Q: What does hybrid DFT (HSE06) give for Al2CuNiPt2Ti2 in P-4m2, no. 115?
A: The volume is 14 Å3/atom.